- LaRuGeSi in P21/m: DFT (PBEsol) (remark: without LO-TO splitting) ω_max(Γ) 418 1/cm
- C3H5I5NNb in Pna21: PET-MAD-S 1.6+D3(BJ) (machine-learned potential) (remark: without LO-TO splitting) ω_max(Γ) 3110 1/cm
- CoCr3 in Pm-3n: DFT-LDA (remark: doubtful; without LO-TO splitting) ω_max(Γ) 301 1/cm
- Cu4Ge3Sr in P4/mmm: MACE-MPA-0 (machine-learned potential) (remark: without LO-TO splitting) ω_max(Γ) 197 1/cm
- MoSi2Zr2 in P4/mbm: PET-OMAD-S (machine-learned potential) (remark: without LO-TO splitting) ω_max(Γ) 424 1/cm
- Cd5PbS4Se2 in P3m1: PET-OMat-S (machine-learned potential) (remark: without LO-TO splitting) ω_max(Γ) 267 1/cm
- FeHf2PtSb2 in I-42d: MACE-MPA-0 (machine-learned potential) (remark: without LO-TO splitting) ω_max(Γ) 219 1/cm
- TaRhCoCd in I-4m2: SevenNet-0 (machine-learned potential) (remark: doubtful: it relaxed to a cell whose proportions differ from the given one's by over 8%; without LO-TO splitting) ω_max(Γ) 167 1/cm
- O10Sn3Sr4 in I4/mmm: rigid-ion Morse (force field) (remark: without LO-TO splitting) ω_max(Γ) 732 1/cm
- In3Pd2Y in P6/mmm: hybrid DFT (HSE06) (remark: without LO-TO splitting) ω_max(Γ) 245 1/cm
- CoCu3Fe2 in Pm: PET-OMat-S (machine-learned potential) (remark: without LO-TO splitting) ω_max(Γ) 270 1/cm
- ordered Sn0.5Ge0.5 in F-43m: PET-OMat-S (machine-learned potential) (remark: without LO-TO splitting) ω_max(Γ) 221 1/cm
- O6UV2 in C2/m: MACE-MPA-0 (machine-learned potential) (remark: without LO-TO splitting) ω_max(Γ) 604 1/cm
- LuSi2Zr in Amm2: DFT (PBEsol) (remark: without LO-TO splitting) ω_max(Γ) 374 1/cm
- PbPt2Pu2 in P4/mbm: DFT (PBEsol) (remark: without LO-TO splitting) ω_max(Γ) 139 1/cm
- C2H5Cl in P21/c, at 2 GPa: rVV10 (remark: without LO-TO splitting) ω_max(Γ) 3106 1/cm
- Al2Co2Ni in R3m: DFT (PBEsol) (remark: without LO-TO splitting) ω_max(Γ) 401 1/cm
- C12H8AgN5O3 in C2, at 1 GPa: rVV10 (remark: without LO-TO splitting) ω_max(Γ) 3154 1/cm
- C14H9I in Pnma, at 6 GPa: HSE06+D3(BJ) (remark: doubtful: the cell isn't fully relaxed; without LO-TO splitting) ω_max(Γ) 3277 1/cm
- CH3N3O2Se in P-1, at 6 GPa: PET-OMat-S+D3(BJ) (machine-learned potential) (remark: without LO-TO splitting) ω_max(Γ) 3153 1/cm
- RhZn7 in Fm-3m: MACE-MPA-0 (machine-learned potential) (remark: without LO-TO splitting) ω_max(Γ) 186 1/cm
- Au3CuMn in C2/c: SevenNet-0 (machine-learned potential) (remark: doubtful: it relaxed to a cell whose proportions differ from the given one's by over 8%; without LO-TO splitting) ω_max(Γ) 180 1/cm
- Co4Ni5In in P4/mmm: DFT (PBEsol) (remark: without LO-TO splitting) ω_max(Γ) 264 1/cm
- BaNbP2 in R-3m: DFT (PBEsol) (remark: without LO-TO splitting) ω_max(Γ) 347 1/cm
- Pt2YZr in P4/mmm: PET-OMAD-S (machine-learned potential) (remark: without LO-TO splitting) ω_max(Γ) 209 1/cm
- InPd2Ta in P4/mmm: HSE12s (remark: without LO-TO splitting) ω_max(Γ) 175 1/cm
- Ag2GeSTe2 in Cmc21: PET-OMAD-S+D3(BJ) (machine-learned potential) (remark: without LO-TO splitting) ω_max(Γ) 340 1/cm
- Ac2HfN2Se2 in I4/mmm: DFT (PBEsol) (remark: without LO-TO splitting) ω_max(Γ) 497 1/cm
- UGeO4 in I41/amd: SevenNet-l3i5 (machine-learned potential) (remark: without LO-TO splitting) ω_max(Γ) 711 1/cm
- Co3GaGe2 in P6/mmm: MACE-MPA-0 (machine-learned potential) (remark: without LO-TO splitting) ω_max(Γ) 307 1/cm
- Hf5In11 in P4mm: MACE-MPA-0 (machine-learned potential) (remark: without LO-TO splitting) ω_max(Γ) 153 1/cm
- C6H3Cl2NO2 in P21/m, at 2 GPa: rVV10 (remark: without LO-TO splitting) ω_max(Γ) 3160 1/cm